Task: estimate the r2SCAN+U shifted to the HSE06 gap result for monoclinic Rb2UI4F2 [C2/m].
Answer: refractive index at long wavelengths 1.76, electronic permittivity 3.10, refractive index at 589 nm 1.80, birefringence at long wavelengths 0.127, birefringence at 589 nm 0.149 and Abbe number 27

Task: estimate the r2SCAN+rVV10 shifted to the HSE06 gap result for BaS2 [I4/mcm].
Answer: refractive index at long wavelengths 2.23, electronic permittivity 4.97, refractive index at 589 nm 2.34, birefringence at long wavelengths 0.175, birefringence at 589 nm 0.197 and onset of direct absorption at 1 per μm 2.91 eV

Q: What does r2SCAN+rVV10 shifted to the HSE06 gap give for KAuThSe3 [Cmcm]?
A: The refractive index at long wavelengths is 2.57, the electronic permittivity is 6.61, the refractive index at 589 nm is 2.80, the birefringence at long wavelengths is 0.199, the birefringence at 589 nm is 0.263 and the onset of direct absorption at 1 per μm is 2.57 eV.

Q: What does r2SCAN+rVV10 shifted to the HSE06 gap give for BaCeAg2Cl8 [P-1]?
A: The refractive index at long wavelengths is 2.22, the electronic permittivity is 4.95, the refractive index at 589 nm is 2.01, the birefringence at long wavelengths is 0.235, the birefringence at 589 nm is 0.276 and the onset of direct absorption at 1 per μm is 1.43 eV.

Task: estimate the r2SCAN+U shifted to the HSE06 gap result for cubic Mg6NiO8 [Fm-3m].
Answer: refractive index at long wavelengths 1.95, electronic permittivity 3.81, refractive index at 589 nm 2.04, Abbe number 13, onset of direct absorption at 1 per μm 3.57 eV and calculated onset above band gap 0.38 eV

Q: What does r2SCAN shifted to the HSE06 gap with spin–orbit coupling give for monoclinic CsRb3Hg2Pb2 [Pm]?
A: The refractive index at long wavelengths is 3.58, the electronic permittivity is 12.8, the refractive index at 589 nm is 2.88, the birefringence at long wavelengths is 0.878, the birefringence at 589 nm is 1.252 and the onset of direct absorption at 1 per μm is 0.74 eV.

Q: What does r2SCAN shifted to the HSE06 gap give for RbSn(SO4)2 [P-3]?
A: The refractive index at long wavelengths is 1.70, the electronic permittivity is 2.88, the refractive index at 589 nm is 1.73, the birefringence at long wavelengths is 0.036, the birefringence at 589 nm is 0.042 and the onset of direct absorption at 1 per μm is 4.28 eV.

Task: estimate the r2SCAN shifted to the HSE06 gap result for monoclinic SrRuO4F [C2/m].
Answer: refractive index at long wavelengths 2.01, electronic permittivity 4.04, refractive index at 589 nm 2.03, birefringence at long wavelengths 0.098, birefringence at 589 nm 0.279 and onset of direct absorption at 1 per μm 1.70 eV

Task: estimate the r2SCAN+rVV10 shifted to the HSE06 gap result for C8H8Br2CoN2S2 [C2/c].
Answer: refractive index at long wavelengths 1.94, electronic permittivity 3.78, refractive index at 589 nm 2.04, birefringence at long wavelengths 0.424, birefringence at 589 nm 0.536 and Abbe number 10

Task: estimate the r2SCAN shifted to the HSE06 gap result for hexagonal CsRbGd2O4 [P-6m2].
Answer: refractive index at long wavelengths 1.91, electronic permittivity 3.64, refractive index at 589 nm 1.94, birefringence at long wavelengths 0.062, birefringence at 589 nm 0.066 and Abbe number 36

Q: What does r2SCAN+rVV10 shifted to the HSE06 gap give for monoclinic Cs3HIF [P21/m]?
A: The refractive index at long wavelengths is 1.68, the electronic permittivity is 2.82, the refractive index at 589 nm is 1.72, the birefringence at long wavelengths is 0.005, the birefringence at 589 nm is 0.009 and the Abbe number is 25.

Task: estimate the r2SCAN shifted to the HSE06 gap result for orthorhombic GaTaO4 [Cmmm].
Answer: refractive index at long wavelengths 2.09, electronic permittivity 4.39, refractive index at 589 nm 2.14, birefringence at long wavelengths 0.174, birefringence at 589 nm 0.183 and Abbe number 33

Task: estimate the r2SCAN shifted to the HSE06 gap result for monoclinic NaCuF3 [P21/c].
Answer: refractive index at long wavelengths 1.53, electronic permittivity 2.33, refractive index at 589 nm 1.55, birefringence at long wavelengths 0.043, birefringence at 589 nm 0.051 and Abbe number 27

Q: What does r2SCAN+rVV10 shifted to the HSE06 gap give for tetragonal Pb4SnS5 [I4/mmm]?
A: The refractive index at long wavelengths is 4.11, the electronic permittivity is 16.9, the refractive index at 589 nm is 4.59, the birefringence at long wavelengths is 0.006, the birefringence at 589 nm is 0.007 and the onset of direct absorption at 1 per μm is 0.42 eV.

Q: What does r2SCAN+rVV10 shifted to the HSE06 gap give for orthorhombic C9H7NS [P212121]?
A: The refractive index at long wavelengths is 1.91, the electronic permittivity is 3.64, the refractive index at 589 nm is 2.00, the birefringence at long wavelengths is 0.035, the birefringence at 589 nm is 0.084 and the Abbe number is 12.

Task: estimate the r2SCAN shifted to the HSE06 gap result for cubic SrTcO3.
Answer: refractive index at long wavelengths 2.51, electronic permittivity 6.32, refractive index at 589 nm 2.74, Abbe number 7.2, onset of direct absorption at 1 per μm 3.23 eV and calculated onset above band gap 0.36 eV